Ge–Si bond oxidation in GeH(OH)₂-SiH₃ (SiGe model cluster) by aqueous HO₂⁻, 3 further explicit waters, etchant at 1 mol/L, multistep oxidation by ωB97M-V/SMD//B3LYP-D4 (remark: this method missed its lab check) => electronic energy of the pre-reaction complex with respect to the separated reactants -49.8 kJ/mol, electronic energy ΔE of the first TS (formation of the silicon-oxygen bond) with the isolated reactants as zero -46.5 kJ/mol, electronic energy of the intermediate relative to the separated reactants (with the bond whole) -67.3 kJ/mol, electronic energy of the second transition state relative to the separated reactants (Ge-O forms, Ge-Si breaks and O-O breaks) -33.9 kJ/mol, electronic energy of the post-reactive complex measured from the reactants at infinite separation -530.7 kJ/mol
the aqueous cleavage of the Si-Ge bond of Si(OH)3-GeH3 (a cluster model of SiGe) by HF2⁻, 3 further explicit waters, etchant at 1 mol/L, associative path by ωB97M-V/SMD//B3LYP-D4 (remark: this method missed its lab check) => electronic energy of the pre-reaction complex with respect to the separated reactants -56.9 kJ/mol, TS1 electronic energy relative to infinitely separated reactants (Si-F bond forming, H transferring) -25.4 kJ/mol, electronic energy of the first intermediate (adduct) relative to the separated reactants -42.5 kJ/mol, electronic energy of TS2 (Si-Ge bond cleavage and H transfer) relative to the separated reactants -25.8 kJ/mol, electronic energy change from the isolated reactants to the second intermediate (bond cleaved, center bearing a new group) -53.6 kJ/mol, electronic energy of the hydrogen-transfer transition state (TS3) referenced to the infinitely separated reactants -43.2 kJ/mol
hydrolytic cleavage of the silicon–carbon bond in Si(OH)₃-CH₂SiH₃ (a molecular model for SiC or SiCO) by liquid water, 4 further explicit waters, in pure water, associative path by ωB97M-V/SMD//B3LYP-D4 (remark: this method missed its lab check) => electronic energy of the pre-reaction complex with respect to the separated reactants -54.4 kJ/mol, electronic energy of the first saddle point (Si–O bond making with 2 H transfers) relative to the separated-reactant asymptote 37.4 kJ/mol, electronic energy ΔE of the addition intermediate referenced to the free reactants 25.8 kJ/mol, electronic energy of TS2 (Si-C bond cleavage and H transfer) relative to the separated reactants 118.2 kJ/mol, electronic energy of the post-reactive complex measured from the reactants at infinite separation -122.3 kJ/mol
cleavage of the Zr–O bond by NH₃ in water for the Zr(OH)₃-OZr(OH)₃ cluster model of ZrO₂, 3 further explicit waters, etchant at 1 mol/L, a path on which the metal first binds the new group by ωB97M-V/SMD//B3LYP-D4 (remark: this method missed its lab check; includes the metal's uptake of water; the metal may hold too few waters; forms with a further bridge, which can be much lower, were left out) => electronic energy of the pre-reaction complex with respect to the separated reactants -142.2 kJ/mol, electronic energy ΔE of the first TS (formation of the zirconium-nitrogen bond) with the isolated reactants as zero -112.4 kJ/mol, reaction intermediate electronic energy (bond not yet cleaved, incoming non-water group coordinated to the metal, zero at infinitely separated reactants) -163.6 kJ/mol, ΔE(TS2, Zr–O cleavage) relative to separated reactants -111.0 kJ/mol, electronic energy of the post-reactive complex measured from the reactants at infinite separation -116.9 kJ/mol
aqueous cleavage of the Si-Si bond of Si(OSiH3)(SiH3)(OH)-SiH3 (a cluster model of silicon with oxygen) by OH⁻, 3 further explicit waters, etchant at 1 mol/L, associative path by ωB97M-V/SMD//B3LYP-D4 (remark: this method missed its lab check) => electronic energy of the pre-reaction complex with respect to the separated reactants -85.8 kJ/mol, TS1 electronic energy relative to infinitely separated reactants (Si-O bond forming, H transferring) -36.1 kJ/mol, electronic energy of the first intermediate (adduct) relative to the separated reactants -77.2 kJ/mol, electronic energy of transition state 2, where the silicon–silicon bond breaks, relative to infinitely separated reactants -70.4 kJ/mol, electronic energy change from the isolated reactants to the second intermediate (bond cleaved, center bearing a new group) -90.9 kJ/mol, electronic energy of the hydrogen-transfer transition state (TS3) referenced to the infinitely separated reactants -78.5 kJ/mol
cleavage of the Si–O bond by HF in water for the Si(OSiH₃)(OH)₂-OSiH₃ cluster model of SiO₂, 6 further explicit waters, etchant at 1 mol/L, associative path by ωB97M-V/SMD//B3LYP-D4 (remark: this method missed its lab check) => electronic energy of the pre-reaction complex with respect to the separated reactants -57.3 kJ/mol, electronic energy ΔE of the first TS (formation of the silicon-fluorine bond) with the isolated reactants as zero -24.6 kJ/mol, electronic energy of the first intermediate (adduct) relative to the separated reactants -49.0 kJ/mol, TS2 electronic energy (2 × H transfer, vs. free reactants) -38.9 kJ/mol, electronic energy of the second intermediate (adduct) relative to the isolated reactants -44.1 kJ/mol, relative electronic energy of TS3 (Si-O scission, separated reactants set to zero) -42.0 kJ/mol
Si–N bond cleavage in Si(NH₂)(OH)₂-NH₂ (silicon nitride cluster model) via acid hydrolysis with aqueous H₃O⁺, 3 further explicit waters, etchant at 1 mol/L, associative path by ωB97M-V/SMD//B3LYP-D4 (remark: this method missed its lab check) => electronic energy of the pre-reaction complex with respect to the separated reactants -92.1 kJ/mol, electronic energy ΔE of the first TS (formation of the silicon-oxygen bond) with the isolated reactants as zero -71.3 kJ/mol, electronic energy of the first intermediate (adduct) relative to the separated reactants -98.7 kJ/mol, electronic energy of the hydrogen-transfer transition state (TS2) referenced to the infinitely separated reactants -86.1 kJ/mol, electronic energy of the second intermediate (adduct) relative to the isolated reactants -87.4 kJ/mol, E(TS3) − E(separated reactants) for the step with 2 H transfers -80.7 kJ/mol
rupture of the Al–O linkage of Al(OH)₂(H₂O)–OSi(OH)₃ (a molecular model of aluminum silicate) on reaction with NH₃ in water, 3 further explicit waters, etchant at 1 mol/L, a path on which the metal first binds the new group by ωB97M-V/SMD//B3LYP-D4 (remark: this method missed its lab check; includes the metal's uptake of water; the metal may hold too few waters; forms with a further bridge, which can be much lower, were left out) => electronic energy of the pre-reaction complex with respect to the separated reactants -116.9 kJ/mol, electronic energy ΔE of the first TS (formation of the aluminum-nitrogen bond) with the isolated reactants as zero -62.3 kJ/mol, electronic energy of intermediate I1 (bond retained, non-aqua ligand newly attached to the metal) measured from the separated-reactant limit -94.2 kJ/mol, TS2 electronic energy (2 × H transfer, vs. free reactants) -57.6 kJ/mol, IM2 electronic energy vs. isolated reactants (non-water ligand added to metal, target bond unbroken) -75.3 kJ/mol, relative electronic energy of TS3 (Al-O scission, separated reactants set to zero) -65.2 kJ/mol
wet-etch step in which aqueous OH⁻ breaks the Y-O bond of the Y₂O₃ cluster model YCl₂(H₂O)-OY(OH)₂(H₂O), 3 further explicit waters, etchant at 1 mol/L, hydrolysis by ωB97M-V/SMD//B3LYP-D4 (remark: this method missed its lab check; includes the metal's uptake of water; the metal may hold too few waters; forms with a further bridge, which can be much lower, were left out) => electronic energy of the pre-reaction complex with respect to the separated reactants -185.3 kJ/mol, classical barrier height for Y–O bond rupture relative to separated reactants -129.0 kJ/mol, electronic energy of the post-reactive complex measured from the reactants at infinite separation -133.9 kJ/mol
aqueous cleavage of the Si-N bond of Si(NH2)2F-NHSiH3 (a cluster model of silicon nitride) by acetic acid, 3 further explicit waters, etchant at 1 mol/L, associative path by ωB97M-V/SMD//B3LYP-D4 (remark: this method missed its lab check) => electronic energy of the pre-reaction complex with respect to the separated reactants -40.1 kJ/mol, electronic energy ΔE of the first TS (formation of the silicon-oxygen bond) with the isolated reactants as zero -34.3 kJ/mol, electronic energy of the first intermediate (adduct) relative to the separated reactants -69.0 kJ/mol, electronic energy of the hydrogen-transfer transition state (TS2) referenced to the infinitely separated reactants -66.0 kJ/mol, electronic energy of the second intermediate (adduct) relative to the isolated reactants -101.8 kJ/mol, E(TS3) − E(separated reactants) for the step with 2 H transfers -82.4 kJ/mol
rupture of the silicon–oxygen bond of the low-k organosilicate model compound Si(OSiH₃)₂(CH₃)-OSiH₃ by H₂SO₄ in an aqueous medium, 3 further explicit waters, etchant at 1 mol/L, its parts already together, associative path by ωB97M-V/SMD//B3LYP-D4 (remark: this method missed its lab check) => electronic energy of the pre-reaction complex with respect to the separated reactants -39.2 kJ/mol, TS1 electronic energy relative to infinitely separated reactants (Si-O bond forming, H transferring) 17.5 kJ/mol, electronic energy ΔE of the addition intermediate referenced to the free reactants 9.3 kJ/mol, electronic energy of TS2 (Si-O bond cleavage and H transfer) relative to the separated reactants 13.1 kJ/mol, electronic energy of the post-reactive complex measured from the reactants at infinite separation -34.5 kJ/mol
the aqueous oxidation of the Si-H bond of SiH2(SiH3)-H (a cluster model of silicon) by peracetic acid, 3 further explicit waters, etchant at 1 mol/L, multistep oxidation by ωB97M-V/SMD//B3LYP-D4 (remark: this method missed its lab check) => electronic energy of the pre-reaction complex with respect to the separated reactants -24.4 kJ/mol, electronic energy ΔE of the first TS (formation of the silicon-oxygen bond) with the isolated reactants as zero 78.5 kJ/mol, electronic energy ΔE of the addition intermediate referenced to the free reactants 53.1 kJ/mol, electronic energy of the second transition state relative to the separated reactants (H-O forms, Si-H breaks, O-O breaks and H transfer) 103.9 kJ/mol, electronic energy of the post-reactive complex measured from the reactants at infinite separation -454.2 kJ/mol